| compound | symmetry | system | method | remark | highest-frequency Γ mode without LO–TO splitting [cm⁻¹] |
|---|---|---|---|---|---|
| Hf2MoIn | P4/mmm | at 4 GPa | r²SCAN | without LO-TO splitting | 205 |